First-principles data

## C [Fd-3m], Mg on C's site next to S on C's site, charge +1, spin 1/2, about C3v symmetry, nucleus: S with 3 C at 1.75 Å and 1 Mg at 2.16 Å, part of the defect, 2.52 Å from the atom with the most spin
PBEsol on HSE06 geometries results
³³S nuclear quadrupole coupling constant: 18.9 MHz
net unpaired spin inside the atomic Voronoi polyhedron: 0.109 electrons